{"formula": "o-HfO2", "sg": "Pca2_1, No. 29", "case": "Zr–vacancy complex (ZrHf–VO), charge +1, spin 1/2, on the O site with 3 Hf at a mean 2.10 Å, about C1 symmetry, nucleus: Hf with 6 O at 2.01 to 2.22 Å, 3.92 Å from the atom with the most spin", "xc": "HSE06 hybrid DFT", "remark": "the electron may be partly the host's own; the isotropic part lacks core polarization", "smallest-magnitude principal value of the ¹⁷⁷Hf hyperfine tensor [MHz]": 41.7, "principal component of A(¹⁷⁷Hf) with the second-largest magnitude [MHz]": 43.3, "¹⁷⁷Hf HFC principal value A_ii (greatest in magnitude) [MHz]": 63.8}